DFT results

At the r²SCAN+rVV10 level, Rb$_2$AgTaS$_4$ in Fddd shows a ratio of bulk modulus to shear modulus of 2.11, a speed of sound (longitudinal) of 2.80 km/s, a shear wave velocity of 1.51 km/s, a Debye sound velocity v$_D$ of 1.69 km/s, a T$_{Debye}$ of 164 K and a κ$_{min}$ of 0.34 W/m·K.

According to r2SCAN meta-GGA, Nd$_3$Ni$_6$Si$_2$ in Im$\bar{3}$m (remark: metallic, and in good metals electrons carry most of the heat) has a ratio of bulk modulus to shear modulus of 1.88, a speed of sound (longitudinal) of 4.95 km/s, a shear wave velocity of 2.76 km/s, a Debye sound velocity v$_D$ of 3.07 km/s, a T$_{Debye}$ of 363 K and a κ$_{min}$ of 0.92 W/m·K.

According to r2SCAN meta-GGA, Sr$_2$ZrPt$_4$Ga$_3$ in P$\bar{4}$m2 (remark: metallic, and in good metals electrons carry most of the heat) has a ratio of bulk modulus to shear modulus of 4.45, a speed of sound (longitudinal) of 3.44 km/s, a shear wave velocity of 1.43 km/s, a Debye sound velocity v$_D$ of 1.62 km/s, a T$_{Debye}$ of 176 K and a κ$_{min}$ of 0.47 W/m·K.

At the r²SCAN+rVV10 level, Cu2HgSnTe2Se2 in C2 shows a ratio of bulk modulus to shear modulus of 2.79, a speed of sound (longitudinal) of 3.57 km/s, a shear wave velocity of 1.76 km/s, a Debye sound velocity v$_D$ of 1.97 km/s, a T$_{Debye}$ of 196 K and a κ$_{min}$ of 0.44 W/m·K.

According to r2SCAN meta-GGA, Zr$_2$Ni$_9$In in P4/mmm (remark: metallic, and in good metals electrons carry most of the heat) has a ratio of bulk modulus to shear modulus of 2.25, a speed of sound (longitudinal) of 5.70 km/s, a shear wave velocity of 3.01 km/s, a Debye sound velocity v$_D$ of 3.36 km/s, a T$_{Debye}$ of 429 K and a κ$_{min}$ of 1.2 W/m·K.

According to r2SCAN meta-GGA, La$_4$AlSn$_3$ in Pmm2 (remark: metallic, and in good metals electrons carry most of the heat) has a ratio of bulk modulus to shear modulus of 1.82, a speed of sound (longitudinal) of 4.01 km/s, a shear wave velocity of 2.26 km/s, a Debye sound velocity v$_D$ of 2.51 km/s, a T$_{Debye}$ of 236 K and a κ$_{min}$ of 0.47 W/m·K.

At the r2SCAN meta-GGA level, CuAu$_2$Sn$_4$ in C2/m (remark: metallic, and in good metals electrons carry most of the heat) shows a ratio of bulk modulus to shear modulus of 2.65, a speed of sound (longitudinal) of 3.36 km/s, a shear wave velocity of 1.68 km/s, a Debye sound velocity v$_D$ of 1.89 km/s, a T$_{Debye}$ of 199 K and a κ$_{min}$ of 0.47 W/m·K.

At the r²SCAN+rVV10 level, Sc3Te4 in C2/m (remark: metallic, and in good metals electrons carry most of the heat) shows a ratio of bulk modulus to shear modulus of 1.66, a speed of sound (longitudinal) of 4.09 km/s, a shear wave velocity of 2.37 km/s, a Debye sound velocity v$_D$ of 2.63 km/s, a T$_{Debye}$ of 256 K and a κ$_{min}$ of 0.53 W/m·K.

At the r2SCAN meta-GGA level, MnPd$_6$Al in P4/mmm (remark: metallic, and in good metals electrons carry most of the heat) shows a ratio of bulk modulus to shear modulus of 3.35, a speed of sound (longitudinal) of 4.84 km/s, a shear wave velocity of 2.24 km/s, a Debye sound velocity v$_D$ of 2.52 km/s, a T$_{Debye}$ of 307 K and a κ$_{min}$ of 0.87 W/m·K.

At the r2SCAN meta-GGA level, Y5InAl2 in I4/mcm (remark: metallic, and in good metals electrons carry most of the heat) shows a ratio of bulk modulus to shear modulus of 1.56, a speed of sound (longitudinal) of 4.79 km/s, a shear wave velocity of 2.82 km/s, a Debye sound velocity v$_D$ of 3.12 km/s, a T$_{Debye}$ of 306 K and a κ$_{min}$ of 0.63 W/m·K.

According to r2SCAN meta-GGA, ZrMnRuRh in F$\bar{4}$3m (remark: metallic, and in good metals electrons carry most of the heat) has a ratio of bulk modulus to shear modulus of 2.55, a speed of sound (longitudinal) of 5.49 km/s, a shear wave velocity of 2.79 km/s, a Debye sound velocity v$_D$ of 3.12 km/s, a T$_{Debye}$ of 371 K and a κ$_{min}$ of 0.98 W/m·K.

At the r²SCAN+rVV10 level, CaC in C2/m (remark: metallic, and in good metals electrons carry most of the heat) shows a ratio of bulk modulus to shear modulus of 2.35, a speed of sound (longitudinal) of 5.06 km/s, a shear wave velocity of 2.64 km/s, a Debye sound velocity v$_D$ of 2.95 km/s, a T$_{Debye}$ of 312 K and a κ$_{min}$ of 0.73 W/m·K.

At the r2SCAN meta-GGA level, NiRh2Te4 in C2/m (remark: metallic, and in good metals electrons carry most of the heat) shows a ratio of bulk modulus to shear modulus of 2.05, a speed of sound (longitudinal) of 3.86 km/s, a shear wave velocity of 2.10 km/s, a Debye sound velocity v$_D$ of 2.34 km/s, a T$_{Debye}$ of 250 K and a κ$_{min}$ of 0.58 W/m·K.

At the r2SCAN meta-GGA level, Co$_2$ZnAl$_3$ in P4/mmm (remark: metallic, and in good metals electrons carry most of the heat) shows a ratio of bulk modulus to shear modulus of 1.69, a speed of sound (longitudinal) of 6.56 km/s, a shear wave velocity of 3.78 km/s, a Debye sound velocity v$_D$ of 4.19 km/s, a T$_{Debye}$ of 538 K and a κ$_{min}$ of 1.5 W/m·K.

According to r2SCAN meta-GGA, Ag2ZnIn2S5 in Cm has a ratio of bulk modulus to shear modulus of 3.40, a speed of sound (longitudinal) of 4.26 km/s, a shear wave velocity of 1.96 km/s, a Debye sound velocity v$_D$ of 2.21 km/s, a T$_{Debye}$ of 230 K and a κ$_{min}$ of 0.56 W/m·K.

At the r2SCAN meta-GGA level, Zr$_3$Au$_2$Zn$_4$ in C2/m (remark: metallic, and in good metals electrons carry most of the heat) shows a ratio of bulk modulus to shear modulus of 2.33, a speed of sound (longitudinal) of 4.41 km/s, a shear wave velocity of 2.30 km/s, a Debye sound velocity v$_D$ of 2.58 km/s, a T$_{Debye}$ of 296 K and a κ$_{min}$ of 0.75 W/m·K.